Calculated properties

When the Ge_Mg defect in karrooite (MgTi2O5) in Cmcm, #63 (1-in-6 replacement) is calculated with HSE06 (remark: doubtful: it includes the strain energy of another functional's geometry), the energy of substitution is 5.3 eV.

When the N_P defect (site 3 of 3) in Ga7AlP3As5 in Cm, #8 (1-in-6 replacement) is calculated with SevenNet-0 (machine-learned potential), the energy of substitution is 1.4 eV.

We ran GGA-PBEsol on the Zr_La defect in LaYO3 in P-6m2, #187 (1-in-6 replacement) and found that its energy of substitution is 0.3 eV.

When the Sn_Al defect (8-fold site) in Ca3Ag2Al9 in C2/m, #12 (1-in-18 replacement) is calculated with GGA-PBEsol, the energy of substitution is 0.0 eV.